DFT results

According to WC, Ga substituting for Hg (site 6 of 7) in Hg$_{7}$Se$_{3}$Te$_{4}$ (Cm, No. 8) (1 in 21) has a calculated highest occupied to lowest unoccupied eigenvalue gap of 0.000 eV. According to HISS, a neutral O vacancy (site 4 of 4) in KH3Cu2S2O10 (C2/m) (36-atom cell) has a calculated highest occupied to lowest unoccupied eigenvalue gap of 3.679 eV, a total spin moment per cell of 4 μ_B and a largest on-site spin moment of 0.834 μ_B. At the LDA level, Si substituting for Sn in chalcopyrite CdSnAs$_{2}$ (1 in 10) (remark: doubtful: the k-points may have missed a band edge, or a crossing of bands) shows a calculated highest occupied to lowest unoccupied eigenvalue gap of 0.138 eV. According to rev-vdW-DF2, Cl substituting for As in GeAs$_{2}$Te$_{4}$ (R$\bar{3}$m, No. 166) (1 in 8) has a calculated highest occupied to lowest unoccupied eigenvalue gap of 0.000 eV. According to AM05, Cr substituting for Ni (4-fold site) in Ni$_{2}$Mo$_{3}$O$_{8}$ (P6$_{3}$mc, No. 186) (1 in 4) (remark: doubtful: the moment doesn't fit the electron count, so bands are partly filled on this k-mesh) has a calculated highest occupied to lowest unoccupied eigenvalue gap of 0.000 eV. At the PBEsol level, a neutral missing As atom (site 3 of 4) in In$_{3}$Al$_{4}$As$_{4}$Sb$_{3}$ (P1, No. 1) (42-atom cell) shows a calculated highest occupied to lowest unoccupied eigenvalue gap of 0.000 eV. According to vdW-DF-C09, neutral antisite Zn on the Sb sublattice in CsTlZn$_{2}$Sb$_{2}$ (P$\bar{3}$m1, No. 164) (24-atom cell) has a calculated highest occupied to lowest unoccupied eigenvalue gap of 0.000 eV. At the vdW-DF level, Po$_{2}$Bi$_{2}$Se (R$\bar{3}$m, No. 166) shows a calculated highest occupied to lowest unoccupied eigenvalue gap of 0.090 eV. At the PBEsol level, Y$_{2}$NiF$_{8}$ (C2/m, No. 12) shows a calculated highest occupied to lowest unoccupied eigenvalue gap of 1.367 eV. At the HSE06 level, Ag substituting for Cd (next to 1 S and 3 Te) in MgCdSTe (R3m, No. 160) (1 in 8) shows a calculated highest occupied to lowest unoccupied eigenvalue gap of 0.000 eV. At the PBEsol level, B substituting for C in PbCO$_{2}$Cl (C2/m, No. 12) (1 in 8) shows a calculated highest occupied to lowest unoccupied eigenvalue gap of 0.513 eV. According to evGW@r2SCAN, W substituting for Al in chalcopyrite AgAlTe$_{2}$ (1 in 8) has a calculated highest occupied to lowest unoccupied eigenvalue gap of 0.591 eV. According to PBEsol, neutral antisite P on the As sublattice (site 2 of 2) in In$_{3}$PAsSb (Pm, No. 6) (24-atom cell) has a calculated highest occupied to lowest unoccupied eigenvalue gap of 0.000 eV. According to HSE06, Ge substituting for Ga (site 3 of 7) in Ga$_{7}$P$_{3}$As$_{2}$Sb$_{2}$ (Cm, No. 8) (14.3% Ge) has a calculated highest occupied to lowest unoccupied eigenvalue gap of 0.000 eV. According to r²SCAN, Sb substituting for Te in Cd2HgSe2Te (P3m1) (1 in 4) (remark: doubtful: the moment doesn't fit the electron count, so bands are partly filled on this k-mesh) has a calculated highest occupied to lowest unoccupied eigenvalue gap of 0.000 eV. According to HSEsol, I substituting for Te (site 2 of 2) in BiTe2Br4 (P-1) (1 in 8) has a calculated highest occupied to lowest unoccupied eigenvalue gap of 0.720 eV, a total spin moment per cell of 1 μ_B and a largest on-site spin moment of 0.284 μ_B. At the HSE06 level, neutral Cu in an interstitial position in Rb$_{2}$PdN$_{2}$O$_{4}$Cl$_{2}$ (Cmce, No. 64) (44-atom cell) shows a calculated highest occupied to lowest unoccupied eigenvalue gap of 1.118 eV, a total spin moment per cell of 1 μ_B and a largest on-site spin moment of 0.267 μ_B. At the r²SCAN level, MgCd$_{4}$Zn$_{3}$O$_{8}$ (P3m1, No. 156) shows a calculated highest occupied to lowest unoccupied eigenvalue gap of 0.144 eV. At the r2SCAN+D3(BJ) level, In substituting for Ge (site 5 of 5) in ordered Sn$_{0.3125}$Ge$_{0.3125}$Si$_{0.375}$ (P3m1, No. 156) (1 in 15) shows a calculated highest occupied to lowest unoccupied eigenvalue gap of 0.000 eV. According to r2SCAN+rVV10, CrVP$_{2}$O$_{8}$F$_{2}$ (P$\bar{1}$, No. 2) has a calculated highest occupied to lowest unoccupied eigenvalue gap of 0.217 eV. According to HSE06, a neutral missing Ca atom in Na$_{3}$Ca$_{3}$InP$_{4}$ (P6$_{3}$mc, No. 186) (44-atom cell) has a calculated highest occupied to lowest unoccupied eigenvalue gap of 0.000 eV. At the HSE06 level, Al substituting for Cu (site 2 of 2) in CuTa$_{2}$O$_{6}$ (Immm, No. 71) (1 in 4) shows a calculated highest occupied to lowest unoccupied eigenvalue gap of 0.227 eV, a total spin moment per cell of 2 μ_B and a largest on-site spin moment of 0.757 μ_B. According to r²SCAN, Cd substituting for Ga (site 3 of 3) in Ga$_{3}$AlNAs$_{3}$ (Pmm2, No. 25) (1 in 12) has a calculated highest occupied to lowest unoccupied eigenvalue gap of 0.000 eV. According to LDA, Cl substituting for O in K$_{2}$RuO$_{2}$F$_{4}$ (C2/m, No. 12) (1 in 8) has a calculated highest occupied to lowest unoccupied eigenvalue gap of 0.145 eV.